First-principles data

[r2SCAN on HSE06 geometries] beta-Si3N4, gold substituting for silicon, charge -2, spin 1/2, about C1 symmetry, nucleus: N with 3 Si at 1.72 to 1.75 Å, 4.65 Å from the atom with the most spin (remark: in a test radical the isotropic part was over 25% off the all-electron value): isotropic ¹⁴N hyperfine coupling a = 6.05 MHz, axial ¹⁴N hyperfine coupling b (A∥ = a + 2b) = 1.35 MHz